DFT results

RPBE predicts that the (010) surface of AuTlSb (Pna21) (remark: relaxed again to a volume 11% larger than its try's) has a RPBE ΔE_ads(*H) of 0.49 eV, a ΔE_ads(OH) at the RPBE level of 0.40 eV and a H adsorption energy minus OH adsorption energy (RPBE) of 0.09 eV.
RPBE gives the (100) face of Ag2 Cd8 La1 Tl1 (I41/amd) (slab: large) (remark: relaxed again to a volume 9% larger than its try's) a RPBE ΔE_ads(*H) of 0.20 eV, a ΔE_ads(CO) at the RPBE level of -0.45 eV and a H adsorption energy minus CO adsorption energy (RPBE) of 0.65 eV.
RPBE predicts that the (111) face of Al9 Au1 Ga2 Ti4 (I4/mmm) has a RPBE ΔE_ads(*H) of -0.30 eV.
RPBE gives C54-titanium disilicide a RPBE ΔE_ads(*H) of -0.10 eV.
RPBE gives the (100) surface of Ni6GaGe2Sb (Cmcm) a RPBE ΔE_ads(*H) of -0.20 eV, a RPBE ΔE_ads(*Cl) of -0.72 eV and a hydrogen adsorption energy minus chlorine adsorption energy calculated with the RPBE functional of 0.53 eV.
RPBE predicts that the (311) surface of ZrTiSn4 (F222) has a RPBE ΔE_ads(*H) of -0.25 eV.
RPBE predicts that the (0001) face of Co1 I2 Si1 Y2 (R3m) has a RPBE ΔE_ads(*H) of 0.27 eV.
RPBE predicts that the (110) surface of γ-TiCu (P4/nmm) (slab: large) has a RPBE ΔE_ads(*H) of -0.71 eV.
RPBE gives the (110) face of Al3 Sr1 (Cmcm) a RPBE ΔE_ads(*H) of -0.38 eV.
RPBE predicts that the (001) surface of CsNiPd3Te2 (Amm2) has a RPBE ΔE_ads(*H) of 0.14 eV.
RPBE predicts that the (112) face of Cu3 Sb1 Te4 (I-42m) (slab: large) (remark: relaxed again to a volume 9% larger than its try's) has a RPBE ΔE_ads(*H) of -0.12 eV, a ΔE_ads(CO) at the RPBE level of -0.54 eV and a H adsorption energy minus CO adsorption energy (RPBE) of 0.42 eV.
RPBE predicts that the (301) face of As3 Co1 Mo2 (Pnma) has a RPBE ΔE_ads(*H) of -0.65 eV, a RPBE ΔE_ads(*Cl) of -1.62 eV and a hydrogen adsorption energy minus chlorine adsorption energy calculated with the RPBE functional of 0.97 eV.
RPBE predicts that the (001) surface of KNi4Ge3 (P4/mmm) has a RPBE ΔE_ads(*H) of -0.05 eV.
RPBE predicts that the (0001) face of In1 Pt1 (P6/mmm) has a RPBE ΔE_ads(*H) of -0.32 eV, a RPBE ΔE_ads(*S) of -0.42 eV and a hydrogen adsorption energy minus sulfur adsorption energy calculated with the RPBE functional of 0.09 eV.
RPBE predicts that the (101) face of marcasite-type ruthenium diantimonide has a RPBE ΔE_ads(*H) of -0.18 eV.
RPBE gives the (001) face of Ga1 Pt1 Yb1 Zn1 (Pnma) a RPBE ΔE_ads(*H) of -0.12 eV.
RPBE predicts that the (001) face of As1 Bi25 Pb2 Se27 Th1 (Cm) has a RPBE ΔE_ads(*H) of 0.40 eV, a ΔE_ads(OH) at the RPBE level of 0.43 eV and a H adsorption energy minus OH adsorption energy (RPBE) of -0.03 eV.
RPBE predicts that the (010) surface of Mo3B (Cmcm) has a RPBE ΔE_ads(*H) of -0.95 eV.
RPBE gives the (001) face of tau-manganese aluminum (slab: large) a RPBE ΔE_ads(*H) of -0.43 eV, a RPBE ΔE_ads(*N) of -1.15 eV and a hydrogen adsorption energy minus nitrogen adsorption energy calculated with the RPBE functional of 0.72 eV.
RPBE predicts that the (001) face of Nb3 Pd7 Te2 (Immm) has a RPBE ΔE_ads(*H) of -0.01 eV.
RPBE gives the (100) surface of Zr6In2N (Fm-3m) a RPBE ΔE_ads(*H) of -0.98 eV.
RPBE predicts that the (100) face of Hf3 Mg1 N4 (I4/mmm) has a RPBE ΔE_ads(*H) of -0.18 eV.
RPBE gives the (101) face of Ni1 Si1 Zr1 (Pnma) (slab: large) a RPBE ΔE_ads(*H) of -0.79 eV.
RPBE predicts that the (001) face of Rh2 Sb2 Sn1 Zr1 (P-4m2) has a RPBE ΔE_ads(*H) of 0.01 eV.
RPBE predicts that the (111) surface of YRu2B2 (Fddd) (slab: large) has a RPBE ΔE_ads(*H) of -0.79 eV, a RPBE ΔE_ads(*N) of -0.99 eV and a hydrogen adsorption energy minus nitrogen adsorption energy calculated with the RPBE functional of 0.19 eV.
RPBE predicts that the (10-10) face of In1 Ni3 (P63/mmc) (slab: large) has a RPBE ΔE_ads(*H) of -0.43 eV.
RPBE gives the (001) surface of V2Si3As (P4/nmm) (slab: large) a RPBE ΔE_ads(*H) of 0.39 eV, a ΔE_ads(OH) at the RPBE level of 0.63 eV and a H adsorption energy minus OH adsorption energy (RPBE) of -0.24 eV.
RPBE gives the (001) face of Ba1 Ca2 O7 Ru2 (P42/mnm) a RPBE ΔE_ads(*H) of -0.47 eV, a ΔE_ads(OH) at the RPBE level of 0.18 eV and a H adsorption energy minus OH adsorption energy (RPBE) of -0.65 eV.
RPBE gives the (011) face of Cu1 Pt1 S2 (Pmmm) (slab: large) a RPBE ΔE_ads(*H) of -0.44 eV, a RPBE ΔE_ads(*S) of -0.40 eV and a hydrogen adsorption energy minus sulfur adsorption energy calculated with the RPBE functional of -0.04 eV.
RPBE predicts that the (10-11) face of Pd3 Se8 (R-3) (slab: large) has a RPBE ΔE_ads(*H) of 0.05 eV, a ΔE_ads(OOH) at the RPBE level of 4.27 eV and a H adsorption energy minus OOH adsorption energy (RPBE) of -4.22 eV.
RPBE predicts that the (001) face of As2 Ga1 Rh3 (P21/m) has a RPBE ΔE_ads(*H) of -0.27 eV, a RPBE ΔE_ads(*S) of -0.52 eV and a hydrogen adsorption energy minus sulfur adsorption energy calculated with the RPBE functional of 0.26 eV.
RPBE gives the (111) face of Cu1 Ga1 Pd2 (P4/mmm) (slab: large) a RPBE ΔE_ads(*H) of -0.31 eV, a RPBE ΔE_ads(*S) of -0.82 eV and a hydrogen adsorption energy minus sulfur adsorption energy calculated with the RPBE functional of 0.50 eV.